DFT results

crystal & space group & case & method & result \\
\hline
Ti5SnP6 & C2/m & - & SevenNet-0 (machine-learned potential) & lowest q = 0 optical phonon frequency ν_opt (minus sign if imaginary) 66.23 cm^-1 \\
CrPtTe4 & P2/m & at a pressure of 2 GPa & rev-vdW-DF2 & net spin moment 0.5 μB per atom \\
Co2Pd & P-3m1 & - & MEAM (force field) & lowest q = 0 optical phonon frequency ν_opt (minus sign if imaginary) 156.8 cm^-1 \\
In2PSb & P3m1 & -0.5% (11-20) biaxial strain & PBEsol & length of lattice vector a 4.356 Å; unit-cell parameter c 7.184 Å; density 5.353 g/cc; average nearest-neighbor distance 2.615 Å; minimum distance from In to its nearest neighbors 2.546 Å; longest In–X distance (X = first-shell neighbor) 2.814 Å \\